Calculated properties

crystal & functional & relative energy of the α-NaFeO$_2$ structure type in the random-phase approximation [meV/atom] & unsigned energy difference vs. the polymorph isostructural with α-NaFeO$_2$ (RPA) [meV/atom] \\
\hline
beta-NaAlO$_2$ & the RPA on a second structure type (on r2SCAN's orbitals) & 20 & 20 \\